DFT results

We ran HISS on MgNbOsGa (F4̄3m) and found that its calculated largest energy gap near the Fermi level is 1.189 eV and its calculated E_LUMO − E_HOMO is 1.189 eV.
We ran DFT (r2SCAN) on a neutral vacant Cd site (next to 1 Se and 3 Te) in Cd₄Hg₂Se₃Te₃ (Pm) (supercell size: 24 atoms) and found that its calculated largest energy gap near the Fermi level is 0.475 eV and its calculated E_LUMO − E_HOMO is 0.000 eV.